Formula, Case, Functional, Remark, Lower limit of log10(uptake rate on TiN(100) / uptake rate on Al₂O₃) at 250 °C, Lower limit of log10(uptake rate on TiN(100) / uptake rate on Al₂O₃) at 400 °C, Lower limit of log10(uptake rate on TiN(100) / uptake rate on Al₂O₃) at 550 °C, Upper-bound log10 uptake-rate ratio TiN(100)/Al₂O₃ at 250 °C, Upper-bound log10 uptake-rate ratio TiN(100)/Al₂O₃ at 400 °C, Upper-bound log10 uptake-rate ratio TiN(100)/Al₂O₃ at 550 °C
bare (100) face of TiN vs. amorphous Al₂O₃ with 7.2 OH per nm², "initial uptake of MoOCl4 after the inhibitor butanal (100 Pa; a full layer wherever it stays), precursor at 10 Pa", transition-state theory on r²SCAN+rVV10 (no better than guessing on published processes), "this method missed its lab check on sticking probabilities; first steps on ideal surfaces, not a film's selectivity; one patch of a glass that a learned potential made; the limits are for a further step that takes 1 s or no time; the slab has a lower form; this approach missed its lab check on selectivity; uptake on Al2O3 is rough", -7.4, -10.0, -11.6, 0.0, 0.0, 0.0